{"compound": "Al₂SnSe₄", "space_group": "I4/m", "method": "r2SCAN+rVV10", "energy of formation [eV per atom]": -0.76}
{"compound": "Ca₃Mg₂Au₃", "space_group": "P6₃/mcm", "method": "r²SCAN", "states at the Fermi level [per eV per atom]": 0.56}
{"compound": "Ti₄AuAsN₂", "space_group": "P-6m2", "method": "r²SCAN", "nearest neighbours (Ti–N) [Å]": 2.09, "nearest neighbours (Ti–As) [Å]": 2.58, "nearest neighbours (Ti–Au) [Å]": 2.84}
{"compound": "Sc₂PtZn₂", "space_group": "Cmmm", "method": "r²SCAN", "nearest neighbours (Zn–Zn) [Å]": 2.43, "nearest neighbours (Pt–Zn) [Å]": 2.67, "nearest neighbours (Sc–Zn) [Å]": 2.83}
{"compound": "CsNaThCl₆", "space_group": "P-31c", "method": "HSE", "computed least direct gap [eV]": 6.82, "computed band gap with spin-orbit coupling [eV]": 6.72, "computed least direct gap with spin-orbit coupling [eV]": 6.74}
{"compound": "LaAu₂O₄", "space_group": "I4₁/a", "method": "r²SCAN", "energy of formation [eV per atom]": -1.48}
{"compound": "Pd₈Au₂As", "space_group": "P4/mmm", "method": "r²SCAN", "absorption of a small sphere in water (400 to 700 nm) [μm²/μm³]": 19, "absorption of a small sphere in water (700 to 1350 nm) [μm²/μm³]": 4.5}
{"compound": "Ca5SeS4", "space_group": "C2/m", "method": "r²SCAN", "elastic constant (C11) [GPa]": 107, "elastic constant (C12) [GPa]": 39.0, "elastic constant (C13) [GPa]": 31.8, "elastic constant (C22) [GPa]": 112, "elastic constant (C23) [GPa]": 26.7, "elastic constant (C33) [GPa]": 119}
{"compound": "Na₄CePu₃S₈", "space_group": "R-3m", "method": "r²SCAN", "distance to the next valence band of its spin [eV]": 0.46, "distance to the valence top of the other spin [eV]": 2.18}
{"compound": "CaNiCu₁₁", "space_group": "C2/m", "method": "r²SCAN", "quadrupole coupling size (Ni) [MHz]": 9.72, "highest NQR line (Ni) [MHz]": 5.39}
{"compound": "PdHf₃S₆", "space_group": "R-3", "method": "r²SCAN", "permittivity at 633 nm (ε1)": 4.6, "permittivity at 633 nm (ε2)": 7.5}
{"compound": "CuIn₂Te₄", "space_group": "C2/m", "method": "r2SCAN+rVV10", "permittivity at 633 nm (ε1)": 9.9, "permittivity at 633 nm (ε2)": 7.5}
{"compound": "SrCu₆Zn₆", "space_group": "Immm", "method": "r²SCAN", "width of hyperbolic range [eV]": 0.00, "mean interband ε2 from 800 to 2500 nm": 59}
{"compound": "Hf₂Rh₃Al", "space_group": "P-3m1", "method": "r²SCAN", "states at Fermi level with spin-orbit coupling [per eV per atom]": 0.53, "cohesive energy with spin-orbit coupling [eV/atom]": 6.23}
{"compound": "RbPdIO6", "space_group": "P312", "method": "r²SCAN", "mean Bader charge (Rb) [e]": 0.92, "mean Bader charge (Pd) [e]": 1.52, "mean Bader charge (I) [e]": 3.52, "mean Bader charge (O) [e]": -0.99}
{"compound": "NiPSe₃", "space_group": "C2/m", "method": "r2SCAN+rVV10", "elastic constant (C44) [GPa]": 8.5, "elastic constant (C55) [GPa]": 7.5, "elastic constant (C66) [GPa]": 48.5, "elastic constant (C15) [GPa]": 2.0, "elastic constant (C25) [GPa]": -1.8, "elastic constant (C35) [GPa]": 0.1}
{"compound": "NHS₂O₄F₂", "space_group": "P2₁", "method": "r2SCAN+rVV10", "electrons per atom (filled shells, N 2p)": 4.3, "band centre from the valence band top (filled shells, N 2p) [eV]": -4.38, "electrons per atom (filled shells, H 1s)": 0.5, "band centre from the valence band top (filled shells, H 1s) [eV]": -7.70, "electrons per atom (filled shells, S 3p)": 1.4, "band centre from the valence band top (filled shells, S 3p) [eV]": -6.39}
{"compound": "ZrAlGe", "space_group": "Cmcm", "method": "r²SCAN", "states at the Fermi level [per eV per atom]": 0.43}
{"compound": "La₂Ir₄ZnSi₃", "space_group": "P-4m2", "method": "r²SCAN", "unscreened plasma energy of free electrons [eV]": 3.67, "least unscreened plasma energy over polarisations [eV]": 2.85, "lowest plasmon [eV]": 16.18, "sunlight absorbed by an opaque piece [%]": 46, "daylight through a 10 nm film [%]": 22, "width of hyperbolic range [eV]": 0.00}
{"compound": "NaLi₃CoTeO₆", "space_group": "C2", "method": "HSE", "computed band gap [eV]": 3.86}
{"compound": "Eu₂H₅", "space_group": "I4₁/amd", "method": "r²SCAN", "energy of formation [eV per atom]": -0.59}
{"compound": "NpSn₂Cl₈", "space_group": "C2/m", "method": "r2SCAN+rVV10", "energy above hull [meV/atom]": 61, "cohesive energy [eV/atom]": 3.66, "density [g/cm³]": 3.95, "formation energy with spin-orbit coupling [eV/atom]": -1.619}
{"compound": "Fe₂TaS₃", "space_group": "P2₁/m", "method": "r2SCAN+rVV10", "field gradient Vzz (Ta) [×10²¹ V/m²]": -15.2, "field gradient's asymmetry (Ta)": 0.65, "quadrupole coupling size (Ta) [MHz]": 1163, "highest NQR line (Ta) [MHz]": 238}
{"compound": "Sc₅NS₄", "space_group": "I4/m", "method": "r²SCAN", "field gradient Vzz (N) [×10²¹ V/m²]": 2.66, "field gradient's asymmetry (N)": 0.00, "quadrupole coupling size (N) [MHz]": 1.32, "highest NQR line (N) [MHz]": 0.987, "field gradient Vzz (S) [×10²¹ V/m²]": 1.16, "field gradient's asymmetry (S)": 0.55}
{"compound": "Li2Ag2Al", "space_group": "C2/m", "method": "r²SCAN", "states at the Fermi level per eV per atom of its element (Ag 4d)": 0.075, "states at the Fermi level per eV per atom of its element (Al 3p)": 0.96}
{"compound": "LiBrO₄·H₂O", "space_group": "C2/c", "method": "r²SCAN", "volume [Å³ per atom]": 10.9}
{"compound": "Mg2PdGa", "space_group": "P21/m", "method": "r²SCAN", "energy of formation [eV per atom]": -0.47}
{"compound": "Na4Tl3CoO8", "space_group": "R-3m", "method": "r²SCAN", "electron mass (in the ab plane) [m_e]": 0.39, "electron mass (along c) [m_e]": 0.42}
{"compound": "Ta6Nb3Te2S3", "space_group": "P21/m", "method": "r²SCAN", "states at the Fermi level [per eV per atom]": 0.46}
{"compound": "FrFeF₃", "space_group": "C2/m", "method": "r2SCAN+U", "mean Bader basin volume (Fr) [Å³]": 35.7, "mean Bader basin volume (Fe) [Å³]": 9.7, "mean Bader basin volume (F) [Å³]": 14.6}
{"compound": "Pt₄Ga₃Al", "space_group": "R3", "method": "r²SCAN", "interband ε2 (3 eV)": 17, "interband ε2 (5 eV)": 7.9}
{"compound": "C₈H₆N₂O₃S", "space_group": "P2₁2₁2₁", "method": "r2SCAN+rVV10", "mean Bader charge (C) [e]": 0.12, "mean Bader charge (H) [e]": 0.13, "mean Bader charge (O) [e]": -0.77, "mean Bader charge (N) [e]": -0.47, "mean Bader charge (S) [e]": 1.45}